Simulation summary

HSE06 run on Ce3LaO4Se3 (space group Amm2) finished: calculated energy band gap = 1.9 eV
HSE06 run on Ta3WSeS7 (space group R3m) finished: calculated energy band gap = 0.0 eV
HSE06 run on strontium fluorotitanate (SrTiF6) (space group R-3m) finished: calculated energy band gap = 6.6 eV
r2SCAN run on AuCs2F6 (space group I4/mmm) finished: calculated energy band gap = 0.8 eV
r2SCAN run on Sn3GaPd4La2 (space group P-4m2) finished: calculated energy band gap = 0.0 eV
r2SCAN run on GaMn2CrC (space group P4/mmm) finished: calculated energy band gap = 0.0 eV
HSE06 run on Sr3RuC4 (space group C2/m) finished: calculated energy band gap = 0.0 eV
r2SCAN run on NbPd5Zn4 (space group P4/mmm) finished: calculated energy band gap = 0.0 eV
HSE06 run on Ir2TiHfSb2 (space group Pm) finished: calculated energy band gap = 1.8 eV
HSE06 run on VMnO4 (space group Imma) finished: calculated energy band gap = 2.8 eV
HSE06 run on ZnAsF5 (space group C2/c) finished: calculated energy band gap = 6.5 eV
HSE06 run on C14H14Cl2N4O4 (space group P2_1/c) finished: calculated energy band gap = 3.0 eV
HSE06 run on Tm2PrK3Te6 (space group C2/m) (remark: 4f levels left out) finished: calculated energy band gap = 1.9 eV
r2SCAN run on GaZnAu2Y (space group I-4m2) finished: calculated energy band gap = 0.0 eV
HSE06 run on Rb3Sr2PaSe6 (space group C2/m) finished: calculated energy band gap = 3.0 eV
r2SCAN run on AgRuLa2 (space group P4/mmm) finished: calculated energy band gap = 0.0 eV
HSE06 run on HgZr(AsO4)2 (space group C2/m) finished: calculated energy band gap = 4.7 eV
HSE06 run on C20H12FeN8Pt (space group P-1) finished: calculated energy band gap = 2.8 eV
r2SCAN run on NpCaF6 (space group Fm-3m) finished: calculated energy band gap = 2.1 eV
r2SCAN+rVV10 run on Ta2Te3 (space group P2_1/m) finished: calculated energy band gap = 0.0 eV
HSE06 run on Nb3PrO9 (space group P2_1/c) (remark: 4f levels left out) finished: calculated energy band gap = 4.5 eV
HSE06 run on LaV2O9I (space group Pbcm) finished: calculated energy band gap = 4.0 eV
HSE06 run on Y2LiCsO4 (space group Cmcm) finished: calculated energy band gap = 5.1 eV
HSE06 run on TcYbO3 (space group R3c) finished: calculated energy band gap = 0.0 eV